Simulation summary

crystal & case & functional & remark & result \\
\hline
the reaction SiH2N(CH3)2* → N(CH3)2* + SiH2* on Mo(110) & - & rev-vdW-DF2 & this method missed its lab check & barrier height from the adsorbed reactant to the transition state 0.44 eV \\
the reaction HCHO* → HCO* + H* on Ir(111) precovered with 13.6 F per nm² & 1.03 nm² cell & r²SCAN+rVV10//rev-vdW-DF2 & the same calculation in rev-vdW-DF2 missed its lab check on clean surfaces' barriers & barrier height from the adsorbed reactant to the transition state 0.57 eV; E_a,rev (from separately adsorbed products) 0.95 eV \\
BH2F* → BH2* + F* on Ru(0001) & - & r²SCAN+rVV10//rev-vdW-DF2 & the same calculation in rev-vdW-DF2 missed its lab check; a bond is so stretched that an adsorbate may be little more than its pieces & barrier height from the adsorbed reactant to the transition state 1.38 eV \\
Rh(C2H4)(CO)2* fragmentation step giving Rh(CO)2* + C2H4* on an Rh(111) slab & - & r²SCAN+rVV10//rev-vdW-DF2 & the same calculation in rev-vdW-DF2 missed its lab check; DFT didn't follow the whole path; the slab's lower magnetic state isn't used & barrier height from the adsorbed reactant to the transition state 0.70 eV \\
reaction Ni(cyclo[CCHCHCHCH])(Cp)* → Ni(Cp)* + cyclo[CCHCHCHCH]* on Ni/Si-terminated NiSi(111) & - & rev-vdW-DF2 & this method missed its lab check; the saddle has no imaginary mode on a rigid slab & barrier height from the adsorbed reactant to the transition state 0.06 eV \\
CHNHC* → CNHC* + H* on Ni(111) & - & RPBE//rev-vdW-DF2 & - & barrier height from the adsorbed reactant to the transition state 1.03 eV \\
surface reaction HF(ads) → F(ads) + H(ads) on Si-terminated t-MoSi2(112), t = tetragonal & - & r²SCAN+rVV10//rev-vdW-DF2 & the same calculation in rev-vdW-DF2 missed its lab check; the surface itself rearranges & barrier height from the adsorbed reactant to the transition state 0.33 eV; energy of the activated complex relative to the reactant in the gas phase 0.03 eV \\
reaction AlH2(Me-amd)* → AlH(Me-amd)* + H* on Al-terminated RuAl(100) & Me-amd: N,N'-dimethylacetamidinate & r²SCAN+rVV10//rev-vdW-DF2 & the same calculation in rev-vdW-DF2 missed its lab check & barrier height from the adsorbed reactant to the transition state 1.35 eV; energy of the activated complex relative to the reactant in the gas phase -1.38 eV \\
the reaction C2H4* → CH2CH* + H* on Al/Sc-terminated Al3Sc(111) & - & optB88-vdW//rev-vdW-DF2 & the same calculation in rev-vdW-DF2 missed its lab check & barrier height from the adsorbed reactant to the transition state 1.03 eV; energy of the activated complex relative to the reactant in the gas phase 0.06 eV \\
reaction Mo((CH3)3CN)2(N(CH3)2)2(NH)* → Mo((CH3)3CN)2(HN(CH3)2)(N(CH3)2)N* on Mo/N-terminated β-Mo2N(001) & - & r²SCAN+rVV10//rev-vdW-DF2 & the same calculation in rev-vdW-DF2 missed its lab check; further bonds break past the saddle & barrier height from the adsorbed reactant to the transition state 0.88 eV \\
the reaction SiCl2I* → SiClI* + Cl* on Si/Ti-terminated C54-TiSi2(131) (axes a < b < c) & - & optB88-vdW//rev-vdW-DF2 & the same calculation in rev-vdW-DF2 missed its lab check; the saddle is mainly another motion than the bond's breaking; further bonds break past the saddle & barrier height from the adsorbed reactant to the transition state 0.49 eV \\
surface reaction Al(CH3)2Cl2_ads → Al(CH3)Cl2_ads + CH3_ads at the Al-terminated (001) surface of θ-CuAl2 & - & optB88-vdW//rev-vdW-DF2 & the same calculation in rev-vdW-DF2 missed its lab check & barrier height from the adsorbed reactant to the transition state 0.64 eV \\
surface reaction I2(ads) → 2 I(ads) on Si-terminated IrSi(011) (lattice constants b < a < c) & - & RPBE//rev-vdW-DF2 & the saddle is mainly another motion than the bond's breaking & barrier height from the adsorbed reactant to the transition state 0.11 eV; energy of the activated complex relative to the reactant in the gas phase -0.46 eV \\